First-principles data

Compound; System; Functional; Remark; Result
polar orthorhombic Hf0.5Zr0.5O2(111) thin film (space group Pca2_1) with rhodium (111) top and bottom electrodes shorted together; 6 cation planes thick, ordered alloy, fcc Rh strained to fit the film, abrupt single-domain model, polarization counted from cubic fluorite, with 1/2 F added for each outermost cation at its top interface; TASK on r2SCAN+rVV10 geometries; "not checked against measurements; rough, as the potential in the film isn't linear"; ferroelectric modulation of the two-interface mean electron barrier (P↑ minus P↓) 0.27 eV
a-In–Ga–Zn–O with cation ratio In:Ga:Zn = 1:3:2; random atom, no defects introduced; HSE06 ΔSCF on r2SCAN geometries; "not checked against measurements; a learned potential made the glass"; "average Zn 2p binding energy shift of 16 sites with respect to the Zn average in the defect-free film -0.04 eV; Zn 2p core-level binding energy shift relative to the Zn average in the defect-free film (minimum over 16 sites) -0.47 eV; maximum ΔE_B(Zn 2p) over 16 sites, referenced to the mean for Zn in the defect-free film 0.36 eV; intersite spread in the chemical shift of the Zn 2p photoelectron binding energy (1σ, 16 sites) 0.23 eV; average Zn 2p binding energy shift of the 9 Zn atoms coordinated by 4 O, with respect to the Zn average in the defect-free film -0.01 eV"
gaseous [AlF3]2; name: aluminium trifluoride dimer; G0W0@ωB97X-D3(BJ)//ωB97X-D3(BJ); not checked against measurements; "binding energy of occupied level 2 counted down from the HOMO, degenerate levels counted once 16.2 eV; binding energy of occupied level 3 counted down from the HOMO, degenerate levels counted once 16.9 eV; binding energy of occupied level 4 counted down from the HOMO, degenerate levels counted once 17.7 eV; binding energy of occupied level 5 counted down from the HOMO, degenerate levels counted once 18.0 eV; binding energy of occupied level 6 counted down from the HOMO, degenerate levels counted once 19.0 eV; binding energy of occupied level 7 counted down from the HOMO, degenerate levels counted once 19.8 eV"
4H-SiC(0001), with one H on each top Si atom, after adsorbing 6.1 HF per nm²; 0.98 nm² cell; r2SCAN+rVV10; "a rebuilt layer, which a real surface needn't reach; on the hexagonally stacked one of this polytype's two terraces"; "mean Bader charge of lifted surface C bonded to 1 H from the added atoms, before modification -2.89 e; average Bader charge after modification on lifted surface C bonded to 1 added H -2.16 e; average pre-modification C–Si bond distance over the unbroken backbonds of lifted surface C coordinated to 1 added H 1.879 Å; average post-modification C–Si bond distance over the unbroken backbonds of lifted surface C coordinated to 1 added H 1.899 Å"